Formula; Symmetry; System; Theory; Electron affinity [eV]
Cs2SnCl2At2; I4/mmm; (100) surface, 8.3 Å film; r2SCAN; 2.75